ωB97M-V/SMD//B3LYP-D4 run on the transition state in the aqueous cleavage of the Ga-N bond of Ga(OH)F(H2O)-NHGa(OH)2(H2O) (a cluster model of GaN) by water, 3 further explicit waters, in pure water, hydrolysis; at this point: Ga-N breaks finished: Ga-N Wiberg bond order (bond to the leaving group) = 0.10, intrinsic atomic orbital charge on the central Ga = 1.37 e, intrinsic atomic orbital charge on the leaving N = -0.98 e
ωB97M-V/SMD//B3LYP-D4 run on second transition state (TS2) in the mechanism by which HF cleaves the Ga–N bond of Ga(OH)F(H2O)-NHGa(OH)2(H2O) (a cluster representing GaN) in water, 3 further explicit waters, etchant at 1 mol/L, a path on which the metal first binds the new group; at this point: Ga-N breaks finished: Ga-N Wiberg bond order (bond to the leaving group) = 0.09, intrinsic atomic orbital charge on the central Ga = 1.42 e, intrinsic atomic orbital charge on the leaving N = -0.99 e